Within DFT (PBE), monoclinic Co₃Ni₄Cu (P2/m) is found to have an enthalpy of formation of 0.05 eV per atom.